Computed values

With r²SCAN+rVV10, we obtain for BaP (space group C2/m) a compression modulus of 40 GPa.
Calculations on Ti₄Co₅Zn (space group P4/mmm) with r2SCAN meta-GGA yield a compression modulus of 157 GPa.